Simulation summary

formula & symmetry & system & theory & volume that one added Fe atom takes up [Å³] & change of the cell's net moment with one Fe atom added [μB] \\
\hline
ordered Cd0.8Zn0.2O & R3m & Fe_i center & r²SCAN & 18.2 & 4 \\